Simulation summary

| Formula | Symmetry | Case | Functional | Result |
|---|---|---|---|---|
| ScBa2TaO6 | P4/mmm | P4/mmm order with 33% unlike pairs | r²SCAN | total-energy difference E − E(ordered Pmm2) 0.654 meV/atom |
| TbRhSi3 | I4mm, No. 107 | (001) plane strained biaxially by -0.75% | GGA-PBE | lattice constant a 4.145 Å; length of lattice vector c 9.884 Å; mass density 6.769 g cm⁻³; mean nearest-neighbour (NN) spacing 2.486 Å; shortest Si–X distance (X in the first shell) 2.341 Å; longest Si–neighbour distance in the first coordination sphere 2.550 Å |